- amorphous SiO$_{2}$-Li$_{2}$O (33.2 mol% Li$_{2}$O, balance SiO$_{2}$): r2SCAN+rVV10 (remark: a learned potential made the glass; this method failed its lab check; its conductivities tend to be low) Allen-Feldman thermal conductivity at 100 K 0.491 W m⁻¹ K⁻¹, Allen-Feldman thermal conductivity at 150 K 0.710 W m⁻¹ K⁻¹, Allen-Feldman thermal conductivity at 200 K 0.866 W m⁻¹ K⁻¹, Allen-Feldman thermal conductivity at 250 K 0.978 W m⁻¹ K⁻¹, Allen-Feldman thermal conductivity at 400 K 1.17 W m⁻¹ K⁻¹, Allen-Feldman thermal conductivity at 500 K 1.23 W m⁻¹ K⁻¹
- amorphous Zr–Y–Cu–Ti (29 at.% Zr, 27 at.% Y, 22 at.% Cu and 22 at.% Ti): r2SCAN (remark: a learned potential made the glass; this method failed its lab check) combined electronic and vibrational thermal conductivity at 100 K 1.63 W m⁻¹ K⁻¹, combined electronic and vibrational thermal conductivity at 150 K 2.29 W m⁻¹ K⁻¹, combined electronic and vibrational thermal conductivity at 200 K 2.92 W m⁻¹ K⁻¹, combined electronic and vibrational thermal conductivity at 250 K 3.55 W m⁻¹ K⁻¹, combined electronic and vibrational thermal conductivity at 400 K 5.45 W m⁻¹ K⁻¹, combined electronic and vibrational thermal conductivity at 500 K 6.75 W m⁻¹ K⁻¹
- amorphous Al-Si-O-N (cation ratio Al:Si = 65:35, N/(N+O) = 0.25): r2SCAN+rVV10 (remark: a learned potential made the glass; this method failed its lab check; its conductivities tend to be low) AF thermal conductivity at 300 K 1.31 W m⁻¹ K⁻¹, thermal diffusivity coefficient at 300 K 0.586 mm²/s
- amorphous Si-Mg-O-N (cation ratio Si:Mg = 82:18, N/(N+O) = 0.38): a learned potential density 2.661 g/cm^3, atom density 79.922 atoms/nm³, mean cation co-ordination number 4.106
- amorphous Si64B36 oxynitride with 64% N: r2SCAN+rVV10 (remark: a learned potential made the glass) Cahill minimum lattice thermal conductivity at 300 K 1.5 W m⁻¹ K⁻¹, high-T Cahill-Watson-Pohl minimum thermal conductivity 2.0 W m⁻¹ K⁻¹, longitudinal speed of sound 8.61 km/s, transverse sound velocity v$_{t}$ 4.87 km/s
- amorphous Si57C43 at 2.589 g/cm³: r2SCAN+rVV10 (remark: a learned potential made the glass) hydrostatic pressure -8.7 GPa
- amorphous InGaZnO (atomic ratio In:Ga:Zn:O = 14.3:14.3:14.3:57.1), $\mathrm{Tl_{Ga}}$ center, mean of the individual site values: HSE06 (remark: this method failed its lab check; a learned potential made the glass; often metastable) (0/-) defect level above the top of the valence band 3.02 eV, (0/-) defect level below the bottom of the conduction band -0.30 eV, (-/2-) defect level above the top of the valence band 2.28 eV, (-/2-) defect level below the bottom of the conduction band 0.45 eV, (0/2-) defect level above the top of the valence band 2.68 eV, (0/2-) defect level below the bottom of the conduction band 0.01 eV
- amorphous As–P–Se (16 at.% As, 5 at.% P and 79 at.% Se): r2SCAN+rVV10 (remark: a learned potential made the glass) average Born effective charge of As 1.71 e, average Born effective charge of P 1.72 e, average Born effective charge of Se -0.45 e